According to r2SCAN+rVV10, orthorhombic MnCuK2Se4 (Fddd) has a Drude plasma frequency of 0.24 eV, a root mean square (RMS) electron velocity on the Fermi surface of 1.29 ×10⁵ m/s, an ωp,min of 0.22 eV, a maximum plasma frequency of 0.28 eV, a ρ0λ along the best axis of 925 ×10⁻¹⁶ Ω m² and a current spin polarization of 100 %.
At the r2SCAN level, hexagonal Zn3Ir (P6_3/mmc) shows a reflectivity at 450 nm of 51 %, a reflectivity at 550 nm of 60 %, a reflectivity at 633 nm of 60 % and a reflectivity at 650 nm of 62 %.
At the r2SCAN+rVV10 level, monoclinic ScAuBaTe3 (P2_1/m) shows a closest Au–Te contact distance of 2.78 Å, a closest Sc–Te contact distance of 2.89 Å and a closest Ba–Te contact distance of 3.45 Å.
At the r2SCAN level, tetragonal RuMoTi2 (P4/mmm) shows a perceptual lightness L* of 81, a color coordinate a* of -2, a CIELAB b* (+ yellow, − blue) of 1 and a C* value in CIELAB color space of 2.